compound, space group, theory, electron-phonon resistivity at 300 K [μΩ·cm]
Sc₃BSb, "Pm-3m, cubic", DFT (r2SCAN), 37.1
ScTiGe, P4/nmm, DFT-PBEsol, 45.9